Simulation summary

Task: estimate the RPBE//r²SCAN+rVV10 result for the removal of one surface atom as Ni(g) on otherwise bare NiSi(010) slab (Pnma, with b the smallest lattice parameter) carrying 10.6 Cl adatoms per nm² (1.13 nm² cell) (remark: not checked against measurements; a rebuilt layer, which a real surface needn't reach; an upper bound; the starting surface has a lower form).
Answer: minimum removal energy over the sites sampled, any ligands coming from the surface 4.73 eV

Q: What does r²SCAN+rVV10 give for the removal of one surface atom as Al(g) on N-covered Al(110) at a coverage of 13.3 N atoms/nm², starting from the clean surface (0.90 nm² cell) (remark: not checked against measurements; a rebuilt layer, which a real surface needn't reach; an upper bound)?
A: The minimum removal energy over the sites sampled, any ligands coming from the surface is 3.77 eV.

Q: What does rev-vdW-DF2//r²SCAN+rVV10 give for the removal of one surface atom as YCl3(g) on Cl-substituted bixbyite Y2O3(111) (initially bare, 6.2 O nm⁻² replaced, 2 Cl for each) (1.94 nm² cell) (remark: not checked against measurements; a rebuilt layer, which a real surface needn't reach; an upper bound)?
A: The minimum removal energy over the sites sampled, any ligands coming from the surface is 2.24 eV.

Task: estimate the RPBE//r²SCAN+rVV10 result for the removal of one surface atom as InF3(g) on initially bare C-type (bixbyite) In2O3(111) after HF adsorption to a surface coverage of 5.1 per square nanometer (1.78 nm² cell) (remark: not checked against measurements; a rebuilt layer, which a real surface needn't reach; an upper bound).
Answer: minimum removal energy over the sites sampled, any ligands coming from the surface 2.03 eV

Q: What does r²SCAN+rVV10 give for the removal of one surface atom as InCl3(g) on initially bare amorphous InGaZnO4 surface after substitution of 2 Cl for each of 3.4 O atoms per nm² (1.16 nm² cell) (remark: not checked against measurements; a rebuilt layer, which a real surface needn't reach; an upper bound; one patch of a glass that a learned potential made)?
A: The minimum removal energy over the sites sampled, any ligands coming from the surface is 4.47 eV.

Task: estimate the HSE06//r²SCAN+rVV10 result for the removal of one surface atom as GeCl(g) on initially clean Ge(100)-p(2×2) with buckled dimers after adsorption of 3.1 Cl atoms per nm² (1.28 nm² cell) (remark: not checked against measurements; an upper bound).
Answer: minimum removal energy over the sites sampled, any ligands coming from the surface 4.41 eV

Q: What does rev-vdW-DF2//r²SCAN+rVV10 give for the removal of one surface atom as H2O(g) on fluorinated monoclinic ZrO2(001) with a bridging F density of 7.5 nm⁻², after HF adsorption at 5.6 nm⁻² (1.07 nm² cell) (remark: not checked against measurements; a rebuilt layer, which a real surface needn't reach; an upper bound)?
A: The minimum removal energy over the sites sampled, any ligands coming from the surface is 0.99 eV.

Q: What does r²SCAN+rVV10 give for the removal of one surface atom as SiCl4(g) on Cl-saturated Si(111) (one Cl bonded to each top Si atom) after 3.5 Cl per nm² has been adsorbed (1.15 nm² cell) (remark: not checked against measurements; a rebuilt layer, which a real surface needn't reach; an upper bound)?
A: The minimum removal energy over the sites sampled, any ligands coming from the surface is 1.33 eV.

Task: estimate the RPBE//r²SCAN+rVV10 result for the removal of one surface atom as HfF4(g) on amorphous HfO2 surface with a starting OH density of 6.7 nm⁻², of which 5.0 nm⁻² has been replaced by fluorine (1.20 nm² cell) (remark: not checked against measurements; a rebuilt layer, which a real surface needn't reach; an upper bound; one patch of a glass that a learned potential made).
Answer: minimum removal energy over the sites sampled, any ligands coming from the surface 2.77 eV

Q: What does r²SCAN+rVV10 give for the removal of one surface atom as CuI(g) on I-covered Cu(100) at a coverage of 11.8 I atoms/nm², starting from the clean surface (1.01 nm² cell) (remark: not checked against measurements; a rebuilt layer, which a real surface needn't reach; an upper bound; r2SCAN+rVV10's magnetism here may be an artefact)?
A: The minimum removal energy over the sites sampled, any ligands coming from the surface is 2.57 eV.

Q: What does r²SCAN+rVV10 give for the removal of one surface atom as H2O(g) on clean (100) surface of MgO following HCl adsorption to a coverage of 2.8 molecules/nm² (1.41 nm² cell) (remark: not checked against measurements; a rebuilt layer, which a real surface needn't reach; an upper bound)?
A: The minimum removal energy over the sites sampled, any ligands coming from the surface is 1.85 eV.

Q: What does r²SCAN+rVV10 give for the removal of one surface atom as SiH3(g) on 4H-SiC(0001), with one H on each top Si atom, after adsorbing 12.2 H per nm² (0.98 nm² cell) (remark: not checked against measurements; a rebuilt layer, which a real surface needn't reach; an upper bound; on the hexagonally stacked one of this polytype's two terraces)?
A: The minimum removal energy over the sites sampled, any ligands coming from the surface is 3.17 eV.

Q: What does r²SCAN+rVV10 give for the removal of one surface atom as PdCl2(g) on Cl-covered Pd(110) at a coverage of 2.3 Cl atoms/nm², starting from the clean surface (0.86 nm² cell) (remark: not checked against measurements; an upper bound; its electronic state is in doubt; r2SCAN+rVV10's magnetism here may be an artefact)?
A: The minimum removal energy over the sites sampled, any ligands coming from the surface is 5.64 eV.

Task: estimate the r²SCAN+rVV10 result for the removal of one surface atom as GeBr4(g) on initially bare Si0.5Ge0.5(100), with buckled dimers (p(2×2)), after adsorbing 4.9 Br per nm² (1.23 nm² cell) (remark: not checked against measurements; an upper bound; one random arrangement of the alloy).
Answer: minimum removal energy over the sites sampled, any ligands coming from the surface 6.53 eV

Task: estimate the rev-vdW-DF2//r²SCAN+rVV10 result for the removal of one surface atom as TiF4(g) on anatase TiO2(101), initially without adsorbates, modified by swapping 7.8 O per square nanometre for 2 F apiece (1.16 nm² cell) (remark: not checked against measurements; a rebuilt layer, which a real surface needn't reach; an upper bound).
Answer: minimum removal energy over the sites sampled, any ligands coming from the surface 1.06 eV

Task: estimate the rev-vdW-DF2//r²SCAN+rVV10 result for the removal of one surface atom as Ru(g) on RuAl(110) surface carrying 1.0 adsorbed bromine atoms per nm², with no adsorbates beforehand (1.00 nm² cell) (remark: not checked against measurements; an upper bound; r2SCAN+rVV10's magnetism here may be an artefact).
Answer: minimum removal energy over the sites sampled, any ligands coming from the surface 7.63 eV